| Crystal | Symmetry | System | Method | Remark | Result |
|---|---|---|---|---|---|
| Si (silicon) | Fd-3m | cleavage through a sheet of Ge on Si sites in the (111) plane, Γ_Ge = 1.95 nm⁻² (1 per 4 primitive 2D cells), cell charge q = 0, cleaved between atomic planes spaced by 2.36 Å | HSE06 on r²SCAN geometries | not checked against measurements; may depend on the slab's thickness; less certain, as the guest may lift the face's reconstruction | relaxed ΔW_sep per Ge atom (bulk-to-surface E_seg, negative if embrittling) -0.24 eV; relative change in relaxed work of separation with respect to the pure crystal -2.4 %; Griffith work of fracture after relaxation (both fracture surfaces together) 2.98 J m-2 |
| Co (cobalt) | P63/mmc | cleavage through a sheet of Ge on Co sites in the (0001) plane, Γ_Ge = 4.78 nm⁻² (1 per 4 primitive 2D cells), cell charge q = 0, cleaved between atomic planes spaced by 1.98 Å | r²SCAN+rVV10 on rescaled PBEsol geometries | the same calculation in PBEsol missed its lab check | relaxed ΔW_sep per Ge atom (bulk-to-surface E_seg, negative if embrittling) -1.18 eV; relative change in relaxed work of separation with respect to the pure crystal -17.6 % |
| Al (aluminum) | Fm-3m | cleavage through a sheet of Ge on Al sites in the (111) plane, Γ_Ge = 3.63 nm⁻² (1 per 4 primitive 2D cells), cell charge q = 0, cleaved between atomic planes spaced by 2.30 Å | RPBE on rescaled r²SCAN geometries | the same calculation in r2SCAN missed its lab check | relaxed ΔW_sep per Ge atom (bulk-to-surface E_seg, negative if embrittling) -0.35 eV; relative change in relaxed work of separation with respect to the pure crystal -12.9 % |
| Cu (copper) | Fm-3m | cleavage through a sheet of Ge on Cu sites in the (111) plane, Γ_Ge = 4.52 nm⁻² (1 per 4 primitive 2D cells), cell charge q = 0, cleaved between atomic planes spaced by 2.06 Å | PBEsol on rescaled r²SCAN geometries | the same calculation in r2SCAN missed its lab check | relaxed ΔW_sep per Ge atom (bulk-to-surface E_seg, negative if embrittling) -0.81 eV; relative change in relaxed work of separation with respect to the pure crystal -17.9 % |